crystal & symmetry & system & theory & remark & result \\
\hline
a-InGaZnO$_{4}$, surface OH number density = 6.9 per nm² & - & etch step HF(g) → F (on 1 In) + H (on 1 O) (HF splitting its H-F bond, starting over In and O), cell area 1.16 nm² & r²SCAN+rVV10 & not checked against measurements; no saddle was found; one patch of a glass that a learned potential made; the surface is metastable, as it has a lower form & transition-state energy relative to the initial state of the path 0.00 eV \\
AlN with 16.7% cation-site La doping in the layered-hexagonal (h-BN-type) phase, layers held planar & - & fully relaxed Al$_{40}$La$_{8}$N$_{48}$ supercell, one special quasi-random structure & r²SCAN+rVV10 & - & V/N$_{cation}$ 23.11 Å³; lattice constant ratio (c/a) 1.305 \\
amorphous SiO2 with 4.1 Si-CH3 per nm² & - & etch step (*O)3Si(CH3) + HF(g) + NH3(g) → (*O)3SiF + CH4(g) + NH3(g) (HF replacing CH3, with NH3 as the proton's relay), at the Si that starts bonded to O at 1.61, O at 1.64, O at 1.66 and C at 1.84 Å, whose 1.84 Å bond breaks, 1.45 nm² cell & HSE06-D3(BJ)//r²SCAN+rVV10 & not checked against measurements; may include the release of crowding strain; one patch of a glass that a learned potential made; one site of one small amorphous model & ΔE$_{rxn}$ with reactants and products at infinite separation -1.55 eV; energy change on forming the adsorbed products from the separated reactants -1.89 eV; energy cost of releasing both volatile products from the surface into the gas phase 0.34 eV \\
HfO$_{2}$:Mn (Pca2₁, 9.38% cation-site substitution, 4.69% of O sites vacant for charge balance) & - & fully relaxed Hf$_{29}$Mn$_{3}$O$_{61}$ supercell, one special quasi-random structure & r2SCAN meta-GGA & not checked against measurements; the polar phase is strongly distorted & lattice parameter a 5.196 angstrom; lattice constant b 5.052 angstrom; unit-cell parameter c 5.080 angstrom \\
cubic Mo & Im$\bar{3}$m, #229 & Al impurity on the (110) surface, unreconstructed vicinal (5 4 $\bar{1}$) surface, steps along [1$\bar{1}$1], terrace width 11.5 Å, one Al per 8.1 Å of step length, relative to Al substituting for a surface-layer Mo atom at the terrace center & GGA-PBEsol & not checked against measurements & site energy for substitution of a step-edge Mo atom -0.09 eV; site energy for substitution of a top-layer Mo atom at the foot of the step 0.66 eV; site energy E$_{site}$ as an adatom attached to the step edge (bulk reference for the extra host Mo atom) 0.23 eV; energy of the terrace adatom site, with the extra Mo atom at its bulk chemical potential 1.14 eV \\
gaseous Mg(O2CH)2⁺ & - & doublet, rearranged, cation of: bis(formato)magnesium & ωB97X-D3(BJ) & - & shortest Mg–O distance 1.924 angstrom \\
amorphous In-Zn oxide (In:Zn = 1:2) & - & H atom (of a hydroxyl; nearest O at 1.010 and 1.58 Å; its O has Zn at 2.02 Å (which has 4 O), In at 2.16 Å (5 O), In at 2.34 Å (6 O)) at interstitial H (charge +1; as a hydroxyl; nearest metals Zn at 2.4 Å, Zn at 2.6 Å, Zn at 2.6 Å, In at 2.7 Å and In at 2.8 Å) & r2SCAN meta-GGA & such values missed their lab check, which had only other elements; a learned potential made the glass & ²H NMR quadrupolar coupling parameter C_Q 0.171 MHz; EFG asymmetry parameter η 0.07 \\
Si2N2O & Cmc21 & P on Si's site, charge 0, spin 1/2, about C1 symmetry, nucleus: O with 1 Si at 1.65 Å and 1 P at 1.69 Å, 1.69 Å from the atom with the most spin & HSE06 hybrid DFT & this charge is never the stable one & isotropic hyperfine parameter a for ¹⁷O -130 MHz; anisotropic part b of the ¹⁷O hyperfine interaction (A∥ = a$_{iso}$ + 2b) -26.8 MHz; electric quadrupole interaction constant eQV_zz/h of O-17 -5.96 MHz; EFG asymmetry parameter η 0.71; net spin within the atom's Voronoi cell 0.169 electrons; site-projected net spin of s character (PAW sphere) 0.014 electrons \\
interstitial O$_{2}$ molecule in a-InGaZnO of composition In:Ga:Zn = 1:4:1 & - & void-edge site that at charge 0 holds end-on triplet O$_{2}$, distal O not bonded to a metal, proximal O 2.62 Å from In, E$_{F}$ at the conduction band bottom, measured against gas-phase O$_{2}$ & HSE06 (relaxed in HSE06) & a learned potential made the glass; not checked against measurements, and a related check on crystals missed; without dispersion; one site in one model & E$_{form}$, charge state -1 0.40 eV; E$_{form}$, charge state -2 -0.47 eV \\
unsupported 6-cation-layer HfO$_{2}$ (100) slab cleaved from the centrosymmetric orthorhombic Pbcn phase & - & indexed with a = 4.9 Å, b = 5.7 Å, c = 5.2 Å, 1 × (O → NH) per 30 Å² on each surface & HSE06 on r²SCAN+rVV10 geometries & not checked against measurements; sensitive to the arrangement of H; the k-mesh can miss a band edge & ionisation energy (mean of both faces) 6.86 eV; average electron affinity (EA) of the top and bottom surfaces 1.67 eV; calculated bandgap (counting any surface states) 5.18 eV \\
CH$_{3}$CHCH$_{3}$ on Si-terminated NiSi$_{2}$(111) & - & - & optB88-vdW//rev-vdW-DF2 & the same calculation in rev-vdW-DF2 missed its lab check & formation energy referenced to gas-phase CH$_{4}$ and H$_{2}$ 0.90 eV \\
gaseous BF2Br & - & name: bromodifluoroborane & r²SCAN-D4//ωB97X-D3(BJ) & this method's mean absolute error is over its lab check's limit & IP_vert 11.66 eV \\
Ni adsorbed on free-standing single-layer h-BN & - & - & HSE06 hybrid DFT & such sites, shapes and spins missed their lab check & net magnetic moment from spin at q = +1 1 μ_B; d$_{NN}$(Ni–N), q = +1 2.12 angstrom; Bader (QTAIM) charge of the Ni atom, q = +1 0.73 e; net magnetic moment from spin at q = 0 2 μ_B; d$_{NN}$(Ni–N), q = 0 2.28 angstrom; Bader (QTAIM) charge of the Ni atom, q = 0 0.02 e \\
organosilicate glass (SiCOH) with CH3/Si = 2/3 (Si$_{27}$C$_{18}$O$_{45}$H$_{54}$ model) & - & one Kr atom, at the migration bottleneck of one glass model, centred 1.78 Å from the nearest atom before gas insertion, tightest contact 2.72 Å from guest Kr to host H & r²SCAN+rVV10 & not checked against measurements; the glass is a bond-switching model; one of the path's saddles is unconfirmed, so the barrier may be too low & permeation barrier (highest point on the lowest-barrier path through the glass, relative to the free gas) 0.25 eV; diffusion barrier (highest point on the lowest-barrier path through the glass, relative to the lowest-energy site) 0.50 eV; change in the permeation barrier due to zero-point motion 0.01 eV \\
H out-diffusion at the Al(111) surface & - & 2.0 H atoms/nm², from the most stable subsurface site within 2.15 Å of the surface to the most stable surface site & rev-vdW-DF2 & - & overall activation barrier E$_{a}$ (not ZPE-corrected) 0.15 eV; shift in activation energy due to zero-point vibrations -0.06 eV; ν$_{0}$(300 °C) 1.2e+13 s⁻¹ \\
an isolated pair of neutral Se and Pd atoms & - & lowest electronic state found, classical scattering by the repulsive part of the potential, Se striking Pd at rest, by laboratory energy & scalar-relativistic r²SCAN & not checked against measurements & nuclear stopping cross section at 174 eV 378 eV Å²; nuclear stopping cross section at 523 eV 745 eV Å²; nuclear stopping cross section at 1742 eV 1370 eV Å²; nuclear stopping cross section at 5226 eV 2160 eV Å² \\
H/Si(001)-(2×1), H-covered everywhere but the reaction site & - & reaction SiH2Cl2(g) → SiHCl2* + H* (dissociative adsorption) at the two atoms of one dimer (bare Ge and bare Ge), surface supercell of 2.36 nm² & transition-state theory on r²SCAN+rVV10 & this method missed its lab check on barriers & log10 of the rate coefficient in s⁻¹ for crossing the barrier out of the adsorbed state at 800 °C 9.9; log10 of the rate coefficient in s⁻¹ for crossing the barrier out of the adsorbed state at 1000 °C 10.2 \\
amorphous mixed oxide of indium, gallium and zinc in the atomic proportions 2:1:2 & - & O atom (bonded to 2 In, 1 Ga and 1 Zn; 3.87 Å from the defect) at an O vacancy holding one H (charge +1; as H on metal; the missing O was bonded to 3 In and 1 Ga; nearest metals Ga at 1.9 Å, In at 2.2 Å, In at 2.4 Å, In at 2.5 Å and Ga at 3.4 Å) & r2SCAN meta-GGA & such values missed their lab check; a learned potential made the glass & ¹⁷O quadrupole coupling C_Q (eQV_zz/h) 0.90 MHz; EFG asymmetry parameter η 0.81 \\
non-crystalline Al$_{2}$O$_{3}$ with 7.2 surface OH groups per square nanometer & - & H2 adsorbed on a full inhibitor layer of HCOOH (bound by HCOOH + OH* → CHO2* + H2O; 4.5 per nm²), supercell area of 1.11 nm² & transition-state theory on ωB97M-V//r²SCAN+rVV10 & r2SCAN+rVV10 missed its lab check on layers' densities and losses; one patch of a glass that a learned potential made; the slab has a lower form & log10 of the rate coefficient for molecular desorption in s⁻¹ at 150 °C 12.8; log10 of the rate coefficient for molecular desorption in s⁻¹ at 250 °C 12.8; log10 of the rate coefficient for molecular desorption in s⁻¹ at 350 °C 12.8; log10 of the rate coefficient for molecular desorption in s⁻¹ at 450 °C 12.8 \\
monoclinic Al$_{7}$BN$_{8}$ & Cm, #8 & In at the B position (InB), alloy with an ordered atomic arrangement & r²SCAN with HSE06 band edges & a charge may not be stable; the carriers may be the host's own & lowest stable charge state q -2 e \\
orthorhombic PtSi & Pnma, #62 & anti-site disordering, long-range order parameter S = 0.50, with 1 fully ordered and 0 fully disordered & LDA on PBEsol geometries & the perfect host distorts too; the lattice partly rebuilt itself on relaxing; a cell changed shape, which a film might not allow; not fully relaxed & N(E$_{F}$) 0.31 states/(eV atom); energy per atom relative to the perfect crystal 0.247 eV atom⁻¹ \\
amorphous indium zinc oxide (In:Zn = 1:1 in atomic ratio) with interstitial oxygen & - & at a site where it rests at charge 0 as a peroxide ion, with O bonded to Zn at 1.97 Å, In at 2.33 Å, In at 2.40 Å, and O bonded to In at 2.17 Å, Zn at 2.35 Å, In at 2.38 Å & HISS & a learned potential made the glass; not checked against measurements, and a related check on crystals missed; a single hole may be bound too weakly; one site in one model & (0/-) CTL below the CBM 0.30 eV; (-/2-) CTL below the CBM 1.35 eV; acceptor ionization energy (0/-) 2.55 eV; (-/2-) CTL above the VBM 1.49 eV \\
amorphous Si$_{3}$N$_{4}$ with 4.3 NH$_{2}$ and 4.3 NH per 100 Å² of surface & - & reaction Mo(CO)6 → Mo(CO)5* + CO at a full inhibitor layer of acetic acid (bound by AcOH + NH2* → C2H3O2* + NH3; 4.3 per nm²), cell footprint 1.16 nm², gas pressure set to 10 Pa & transition-state theory on ωB97M-V//r²SCAN+rVV10 & not checked against measurements; its edge-sharing tetrahedra may be unusually reactive; one patch of a glass that a learned potential made; the slab has a lower form; with estimated vibrations & log k (base 10, k in s⁻¹) for the surface reaction from the adsorbed state at 250 °C -4.9 \\
Hf$_{0.5}$Zr$_{0.5}$O$_{2}$:Ga (Pca2₁, 6.25% cation-site substitution, 1.56% of O sites vacant for charge balance) & - & one Hf$_{15}$Zr$_{15}$Ga$_{2}$O$_{63}$ quasi-random supercell as a single-domain (111) film, equibiaxial strain of -1%, Voigt axes set with 1 on the long axis and 3 on the polarization vector counted from the fluorite structure & r2SCAN meta-GGA & not checked against measurements & effective piezoelectric coefficient d$_{33}$,f of a clamped film along the film normal -9.34 pm/V \\
aqueous-phase [Mn(C$_{3}$H$_{4}$N$_{2}$)(H$_{2}$O)$_{5}$]2+ & - & octahedral, sextet, ligand bound by 1 ring N, protonated at ring N; ligand, in any protonation state: imidazole & ωB97M-V/SMD//B3LYP-D4 with no outer waters & - & Wiberg bond index (WBI) for Mn–N(ligand ring) 0.22; Mn–OH₂ bond order (Wiberg) 0.14 \\
alpha-quartz GeO$_{2}$ & - & Mg at the Ge position (MgGe) & r²SCAN with HSE06 band edges & an unsure finite-size correction; the carriers may be the host's own; a charge may not be stable; the host's gap may be too narrow; the carriers probably lie mostly on the host's atoms & (4+/3+) CTL above the VBM 0.66 eV; (4+/3+) CTL below the CBM 4.82 eV \\
a free-standing (101) film of 7 cation layers cut from polar orthorhombic (Pca21) ZrO2 & - & polar axis c, bare & LDA on r²SCAN+rVV10 geometries & not checked against measurements; it may have no barrier to the lower form; only metastable & vacuum level offset ΔE$_{vac}$ (positive polar face minus negative polar face) -1.30 eV \\
the gas-phase dissociative ionization e⁻ + Ru(tBu-dad) → Ru⁺ + tBu-dad + 2 e⁻ & - & tBu-dad: 1,4-di-tert-butyl-1,4-diazabutadiene & B2GP-PLYP-D3(BJ)//ωB97X-D3(BJ) & not checked against measurements; a ground state's spin is unsure; an atom's spin-orbit lowering may be too small & thermochemical onset at 0 K 9.66 eV \\
gaseous Zr(OtBu)2 & - & name: bis(tert-butoxo)zirconium & ωB97M-V//ωB97X-D3(BJ) & spin-contaminated & contribution of zirconium 5s atomic orbitals to the molecular orbital that loses an electron on vertical ionization 56 %; contribution of zirconium 4d atomic orbitals to the molecular orbital that loses an electron on vertical ionization 37 %; portion of the vertically ionised orbital falling outside the shells occupied in the free atoms 5 %; hole-orbital RMS radius (vertical ionisation) 1.9 angstrom \\
SiClF$_{2}$(a) → SiF$_{2}$(a) + Cl(a) on the Si-terminated (111) face of TiSi$_{2}$, Strukturbericht C54 & - & - & rev-vdW-DF2 & the saddle has no imaginary mode on a rigid slab & TS Si···Cl distance (bond cleavage) 3.82 angstrom; q$_{ads}$(TS), net Bader charge -0.88 e; E$_{ZPE}$(TS) − E$_{ZPE}$(IS) -0.02 eV \\
rhombohedral LaAlO$_{3}$ & R$\bar{3}$c, #167 & As at the Al position (AsAl) & r²SCAN with HSE06 band edges & such peaks were too low in GaN & emission maximum assuming radiative hole capture by a center of charge 0 2.08 eV \\
reaction Ru(EtCp)(dmpd)* → Ru(EtCp)* + dmpd* on Ru(0001) precovered with 1.3 (EtCp) per nm² & - & 1.59 nm² cell, dmpd: 2,4-dimethylpentadienyl & r²SCAN+rVV10//rev-vdW-DF2 & the same calculation in rev-vdW-DF2 missed its lab check on clean surfaces' barriers; only an estimate, as no saddle converged; the clean surface's value is doubtful; it binds differently on the clean surface & transition-state destabilisation relative to the clean surface, both energies referenced to the gas (positive = less stable) 1.89 eV \\